lutetium aluminum nitride (Lu3AlN) (Pm-3m, No. 221), (211) surface | r²SCAN | vacuum work function 3.05 eV
ZrPdAu2 intermetallic (Pmmn, No. 59), (010) surface | r²SCAN | vacuum work function 4.57 eV
Ir2RuTi2GeSi (I212121, No. 24), (012) surface | r²SCAN | vacuum work function 4.37 eV
lutetium scandium oxide (Lu2Sc3O7) (C2/m, No. 12), (101) surface | r²SCAN | vacuum work function 3.38 eV